Simulation summary

Crystal  Space group  Case  Functional  Remark  γ_surf [J m⁻²]
CrIr₃  Pm3̄m  (111)-oriented surface, 6.5 Å film  mBEEF  doubtful: it includes the strain energy of another functional's geometry  2.7